First-principles data

* Si19.7La12.2Zr7.5O37N23.7 glass: r²SCAN+rVV10 (remark: a learned potential made the glass; this method failed its lab check; its conductivities tend to be low) Allen-Feldman thermal conductivity at 300 K 0.687 W/(m K), thermal diffusivity at 300 K 0.335 mm²/s
* tin-germanium-tellurium-selenium glass (11 at.% Sn, 32 at.% Ge, 28 at.% Te and 29 at.% Se): r²SCAN+rVV10 (remark: a learned potential made the glass; this method failed its lab check; its conductivities tend to be low) Allen-Feldman thermal conductivity at 300 K 0.160 W/(m K), thermal diffusivity at 300 K 0.121 mm²/s
* (Hf0.61Ti0.39)O2 glass: r²SCAN+rVV10 (remark: a learned potential made the glass; this method failed its lab check; its conductivities tend to be low) Allen-Feldman thermal conductivity at 300 K 0.889 W/(m K), thermal diffusivity at 300 K 0.341 mm²/s
* amorphous Si65Ba35 oxynitride with 55% N: r²SCAN+rVV10 (remark: a learned potential made the glass; this method failed its lab check; its conductivities tend to be low) Allen-Feldman thermal conductivity at 300 K 0.583 W/(m K), thermal diffusivity at 300 K 0.328 mm²/s
* Zr-Ta-Hf-O glass (cation ratio Zr:Ta:Hf = 54:27:19): r²SCAN+rVV10 (remark: a learned potential made the glass; this method failed its lab check; its conductivities tend to be low) Allen-Feldman thermal conductivity at 300 K 0.904 W/(m K), thermal diffusivity at 300 K 0.362 mm²/s
* amorphous As7S69Se24: r²SCAN+rVV10 (remark: a learned potential made the glass; this method failed its lab check; its conductivities tend to be low) Allen-Feldman thermal conductivity at 300 K 0.139 W/(m K), thermal diffusivity at 300 K 0.106 mm²/s
* (Al0.75La0.25)2O3 glass: r²SCAN+rVV10 (remark: a learned potential made the glass; this method failed its lab check; its conductivities tend to be low) Allen-Feldman thermal conductivity at 300 K 0.993 W/(m K), thermal diffusivity at 300 K 0.436 mm²/s
* amorphous Sn61Ga18In12Zn9 oxide: r²SCAN+rVV10 (remark: a learned potential made the glass; this method failed its lab check; its conductivities tend to be low) Allen-Feldman thermal conductivity at 300 K 0.824 W/(m K), thermal diffusivity at 300 K 0.327 mm²/s
* amorphous As31Ge28Se25Te16: r²SCAN+rVV10 (remark: a learned potential made the glass; this method failed its lab check; its conductivities tend to be low) Allen-Feldman thermal conductivity at 300 K 0.150 W/(m K), thermal diffusivity at 300 K 0.110 mm²/s
* Zr-Ti-W-O glass (cation ratio Zr:Ti:W = 50:33:17): r²SCAN+rVV10 (remark: a learned potential made the glass; this method failed its lab check; its conductivities tend to be low) Allen-Feldman thermal conductivity at 300 K 0.940 W/(m K), thermal diffusivity at 300 K 0.385 mm²/s
* Si36.1O47.3N16.6 glass: r²SCAN+rVV10 (remark: a learned potential made the glass; the cells have voids; this method failed its lab check; its conductivities tend to be low) Allen-Feldman thermal conductivity at 300 K 0.948 W/(m K), thermal diffusivity at 300 K 0.543 mm²/s
* In-Ge-Sn-Zn-O glass (cation ratio In:Ge:Sn:Zn = 46:22:19:13): r²SCAN+rVV10 (remark: a learned potential made the glass; this method failed its lab check; its conductivities tend to be low) Allen-Feldman thermal conductivity at 300 K 0.757 W/(m K), thermal diffusivity at 300 K 0.303 mm²/s